Computed values

Rb$_2$VBr$_6$ (Fm$\bar{3}$m, No. 225), neutral xenon interstitial (Xe$_{\mathrm{i}}$), 36-atom cell, from the pure elements / DFT-PBEsol / formation energy: 2.0 eV
Nb$_4$Mn$_3$Fe (Pmmm, No. 47), neutral hydrogen interstitial (H$_{\mathrm{i}}$), 32-atom cell, from the pure elements / DFT-r2SCAN / formation energy: -0.1 eV